Task: estimate the PBEsol ΔSCF on r²SCAN geometries result for the point defect v$_\text{O}$ in baddeleyite (zirconium oxide) (charge 0, on the O site with 4 Zr at 2.15 to 2.27 Å, atom: Zr with 6 O at 2.05 to 2.26 Å, 2.2 Å from the defect) (remark: such values missed their lab check, which had only other elements).
Answer: Zr 3d core-level shift relative to the perfect crystal -0.85 eV

Q: What does HSE06 ΔSCF on r²SCAN geometries give for Pt on Hf's site in HfZrO4 in Pc (polar orthorhombic phase, Hf and Zr in alternate (001) planes, charge -2, atom: Zr with 7 O at 2.04 to 2.33 Å and 1 Pt at 2.86 Å, 2.9 Å from the defect) (remark: such values missed their lab check, which had only other elements)?
A: The Zr 3d core-level shift relative to the perfect crystal is -0.31 eV.

Q: What does HSE06 ΔSCF give for a Zr atom (bonded to 7 O at 1.97 to 2.67 Å; 2.6 Å from the defect's centre; 1.2 Å into the orthorhombic Hf0.5Zr0.5O2 from the interface) at interstitial H (charge +1; 0.4 Å into the orthorhombic Hf0.5Zr0.5O2 from the interface) in a stack of o-Hf$_{0.5}$Zr$_{0.5}$O$_{2}$(100) on a-SiO$_{2}$ (remark: atoms' shifts narrowly missed their lab check; one small model of the interface; the alloy is an ordered stand-in)?
A: The Zr 3d binding energy shift with respect to the same atom without the defect is 0.46 eV.